{"compound": "crystal of InP grown at anion share 1 and a temperature of 620 °C, with zinc doping of 10^17.1 per cm³", "method": "Our DFT code (r2SCAN)", "log10 hole carrier concentration (cm-3)": 17.08, "acceptor level above the valence band maximum [eV]": 0.0331, "log10 of the compensating charge density in cm⁻³": 12.89, "log₁₀ of the solubility C_sol in cm⁻³": 17.94, "supersaturation Δμ [eV]": -0.236}
{"compound": "orthorhombic metaarsenious acid", "space_group": "Cmm2, orthorhombic", "method": "r2SCAN meta-GGA", "total magnetic moment per atom [μB per atom]": 0.0}
{"compound": "AgInS2", "space_group": "Pna21", "method": "r2SCAN+rVV10", "total magnetic moment per atom [μB per atom]": 0.0}
{"compound": "CsTlF2", "space_group": "P21/c", "system": "(011) surface", "method": "r2SCAN+rVV10", "E_surf [J/m²]": 0.2}
{"compound": "hexagonal MgMoB4", "space_group": "P6/mmm, hexagonal", "method": "r2SCAN, with faces that PET-OMat relaxed and DFT didn't", "formation energy of a 5 nm nanoparticle (slabs relaxed with an MLIP only) [eV atom⁻¹]": -0.186}
{"compound": "cubic RhSn", "space_group": "P2_13, cubic", "system": "(1 1 0) facet", "method": "r2SCAN meta-GGA", "E_surf [J/m²]": 1.1}
{"compound": "Mg2AlTeI5", "space_group": "Cm", "system": "(130) surface", "method": "r2SCAN+rVV10", "E_surf [J/m²]": 0.2}
{"compound": "tetragonal tribasic sodium phosphate", "space_group": "I-42m, tetragonal", "measured": "Na3PO4 (tetragonal, P-421c): formation enthalpy -2.484 eV/atom (298 K)", "method": "r2SCAN meta-GGA", "heat of formation [eV atom⁻¹]": -2.3}
{"compound": "CsLiZr2S4", "space_group": "R-3m", "system": "(0001) surface", "method": "DFT (PBE)", "E_surf [J/m²]": 0.2}
{"compound": "HfNH", "space_group": "R-3m", "system": "(0001) surface", "method": "r2SCAN+rVV10", "E_vac − E_VBM [eV]": 5.2}
{"compound": "tetragonal U2N2ICl", "space_group": "P4mm, tetragonal", "method": "r2SCAN+rVV10", "volume [Å3/atom]": 21}
{"compound": "orthorhombic Ag3ICl2", "space_group": "Cmcm, orthorhombic", "system": "ion: Ag, by: vacancy, directions: 1", "method": "PBEsol (on a learned potential's structures, which DFT didn't relax again where its forces were small, with any size correction from that potential's own relaxations)", "Ag vacancy migration barrier [eV]": 0.06}
{"compound": "MoS2, doped with 10^19.2 cm⁻³ P and 10^16.6 cm⁻³ O, grown at 1100 °C with anion share 0.55 and 10^−4 bar of hydrogen, annealed at 600 °C", "method": "HSE06 with charged-cell correction", "remark": "hydrogen from H2 or its compound with the anion, whichever gives it the lower chemical potential", "acceptor level above the valence band maximum [eV]": 0.208}
{"compound": "orthorhombic MnBrCl", "space_group": "Pmm2, orthorhombic", "method": "r2SCAN+rVV10", "volume [Å3/atom]": 28}
{"compound": "Na2MgCl4", "space_group": "Pbam", "system": "ion: Na, by: vacancy, directions: 1", "method": "r2SCAN+rVV10 (on a learned potential's structures, which DFT didn't relax again where its forces were small, with any size correction from that potential's own relaxations)", "Na vacancy migration barrier [eV]": 0.24}
{"compound": "Mo6SbS8", "space_group": "R-3", "system": "(01-12) surface", "method": "r2SCAN meta-GGA", "workfunction [eV]": 5.2}
{"compound": "rhombohedral BePtF6", "space_group": "R-3, rhombohedral", "method": "r2SCAN meta-GGA", "total magnetic moment per atom [μB per atom]": 0.0}
{"compound": "monoclinic CsBaPtAu", "space_group": "P2_1/m, monoclinic", "method": "DFT (PBE)", "volume [Å3/atom]": 36}
{"compound": "MgIn", "space_group": "P4/mmm", "system": "(101) surface", "method": "RPBE", "remark": "relaxed again to a volume 8% larger than its try's", "Ead of Cl using RPBE [eV]": -1.47}
{"compound": "cubic barium tin oxide", "space_group": "Pm-3m, cubic", "measured": "band gap 3.1 eV (perovskite)", "method": "DD-r2SCANH with spin-orbit coupling", "computed band gap [eV]": 3.7}
{"compound": "cubic ScAg2Al", "space_group": "Fm-3m, cubic", "system": "(1 1 1) facet", "method": "r2SCAN+rVV10", "E_surf [J/m²]": 1.6}
{"compound": "tetragonal Cs3WO4F", "space_group": "I4/mcm, tetragonal", "method": "DD-r2SCANH with spin-orbit coupling", "excess of the smallest direct bandgap over the fundamental bandgap at the DD-r2SCANH level [eV]": 0.00}
{"compound": "Ga-doped Si (10^20.11 cm⁻³) grown at 720 °C", "method": "VASP (PBEsol with hybrid band edges)", "log10 hole carrier concentration (cm-3)": 20.10, "acceptor level above the valence band maximum [eV]": 0.0431, "log10 of the compensating charge density in cm⁻³": 17.84}
{"compound": "monoclinic Cs5GdO4", "space_group": "Cm, monoclinic", "system": "U: 5, valence: 3", "method": "r2SCAN+U, with Gd³⁺ and U = 5 eV", "uppermost filled 4f level position calculated with r2SCAN + Hubbard U [eV]": -4.5, "r2SCAN+U energy of the lowest unoccupied 4f state [eV]": 7.2}